{"formula": "MoSTe", "case": "two-dimensional structure", "xc": "r²SCAN", "average in-plane Young's modulus of the sheet [N/m]": 97.05}
{"formula": "molybdenum dioxide", "case": "two-dimensional structure", "xc": "PBEsol", "average in-plane Young's modulus of the sheet [N/m]": 216.4}